{"formula": "Ni3ZnO4", "sg": "R-3m, no. 166", "xc": "r²SCAN", "maximum spin magnetic moment on a single atom [Bohr magnetons]": 1.569}
{"formula": "MgCdZnO3", "sg": "P3m1", "xc": "r2SCAN0+D4", "computed largest gap near E_F [eV]": 2.220, "computed energy gap between occupied and unoccupied states [eV]": 2.220}
{"formula": "LiCl (lithium chloride)", "sg": "P3m1, no. 156", "xc": "GGA-PBE", "cell parameter a [Å]": 3.923, "cell length c [Å]": 6.276}
{"formula": "Bi2Pb2Te5", "sg": "Cm, no. 8", "case": "(010) facet, 6.3 Å thick", "xc": "GGA-PBEsol", "electron affinity (EA) [eV]": 3.64}
{"formula": "NaHg", "sg": "Cmcm", "case": "(001) surface, 5.3 Å film", "xc": "GGA-PBEsol", "electronic DOS in a window of about ±0.2 eV centered on the Fermi energy [states/eV per atom]": 0.383}
{"formula": "Ge2SSe", "case": "sheet", "xc": "HSE", "IP [eV]": 4.93}
{"formula": "ZnSb2", "sg": "Pa-3, no. 205", "case": "(001) facet, 9.8 Å thick", "xc": "PET-OMat-S (machine-learned potential)", "specific surface energy [J/m^2]": 0.18}
{"formula": "WP (tungsten monophosphide)", "sg": "P-6m2, no. 187", "case": "(11-20) facet, 11.3 Å thick", "xc": "GGA-PBEsol", "vacuum work function [eV]": 4.76}